Simulation summary

* SrRhSb [#14]: r2SCAN+rVV10 (remark: metallic, and in good metals electrons carry most of the heat) bulk over shear modulus 2.58, longitudinal sound speed 3.58 km/s, transverse sound speed 1.81 km/s, mean sound speed 2.03 km/s, Debye temperature 205 K, minimum lattice thermal conductivity 0.46 W/(m K)
* Ca2ScS3 [#164]: DFT-r2SCAN (remark: metallic, and in good metals electrons carry most of the heat) bulk over shear modulus 1.42, longitudinal sound speed 7.02 km/s, transverse sound speed 4.23 km/s, mean sound speed 4.68 km/s, Debye temperature 505 K, minimum lattice thermal conductivity 1.1 W/(m K)
* mercury indium selenide (HgIn2Se4) [#82]: r2SCAN+rVV10 bulk over shear modulus 2.13, longitudinal sound speed 2.98 km/s, transverse sound speed 1.60 km/s, mean sound speed 1.79 km/s, Debye temperature 174 K, minimum lattice thermal conductivity 0.37 W/(m K)
* CsK2Ag3Bi2 [#166]: r2SCAN+rVV10 bulk over shear modulus 1.78, longitudinal sound speed 2.50 km/s, transverse sound speed 1.42 km/s, mean sound speed 1.58 km/s, Debye temperature 146 K, minimum lattice thermal conductivity 0.29 W/(m K)